According to revTPSS, chalcopyrite copper gallium sulfide in I-42d, no. 122 has an energy of formation of -0.49 eV per atom.